DFT results

V4GaTe8 in F-43m by SCAN → N(E) within ~0.4 eV of EF 0.408 states/eV per atom, spin polarisation in the vicinity of the Fermi level 87.71 %, maximum site-projected spin moment 2.053 μ_B